| Crystal | Symmetry | System | Method | Calculated energy band gap [eV] |
|---|---|---|---|---|
| Li4SiGeS6 | No. 8 | - | RS-DDH | 2.9 |
| LaCdGeI | No. 166 | cell parameters taken from LaZnGeI | rev-vdW-DF2 | 0.5 |